Simulation summary

ordered In0.25Ga0.75As0.75P0.25 (Cm) / r2SCAN / volume per atom: 23.5 Å³ per atom
PtNi2Cu5 (I4/mmm) / MACE-MPA-0 (machine-learned potential) / volume per atom: 12.2 Å³ per atom